{"formula": "α-cristobalite SiO2(101) with 4.9 single silanols per nm²", "case": "C atom (in C4H10AlO3; bonded to 2 H, C and Al; one of 2 alike) of the adsorbed product of the step O-AlEt2* + O3 → O-AlEt(CH2CH2-OOOH)* (earlier: AlEt3 monomer binds at O-H and loses Et as C2H6), coverage 0.61 per nm²", "xc": "PBEsol ΔSCF on r2SCAN+rVV10 geometries", "remark": "its lab check passed, but had no case like this; the product may have lower forms", "C 1s binding energy (referenced to the vacuum level of the adsorbate-free surface, calibrated to one measured line) [eV]": 289.26}
{"formula": "hydroxylated m-ZrO2(-111) slab with 4.5 bridge-bonded OH per nm² of surface", "case": "C atom (bonded to 2 H, C and Ga; C-C 1.52 Å, C-Ga 2.03 Å) of intact adsorbed GaEt3, surface coverage 0.75 nm⁻²", "xc": "r2SCAN ΔSCF on r2SCAN+rVV10 geometries", "remark": "its lab check passed, but had no case like this; a bond of the surface opens", "C 1s binding energy (referenced to the vacuum level of the adsorbate-free surface, calibrated to one measured line) [eV]": 288.34}
{"formula": "hydroxylated m-HfO2(001) slab with 7.6 bridge-bonded OH per nm² of surface", "case": "C atom (bonded to 3 H and C; one of 2 alike) of intact adsorbed iPrOH, surface coverage 0.95 nm⁻²", "xc": "HSE06 ΔSCF on r2SCAN+rVV10 geometries", "remark": "its lab check passed, but had no case like this", "C 1s binding energy (referenced to the vacuum level of the adsorbate-free surface, calibrated to one measured line) [eV]": 290.54}
{"formula": "β-Si3N4 (0001) with surface densities of 6.0 nm⁻² for OH and 6.0 nm⁻² for NH", "case": "C atom (bonded to 3 H and C; C-C 1.53 Å; one of 2 alike) of intact adsorbed AlEt3, surface coverage 0.67 nm⁻²", "xc": "HSE06 ΔSCF on r2SCAN+rVV10 geometries", "remark": "its lab check passed, but had no case like this; the surface is metastable, as it has a lower form", "C 1s binding energy (referenced to the vacuum level of the adsorbate-free surface, calibrated to one measured line) [eV]": 289.73}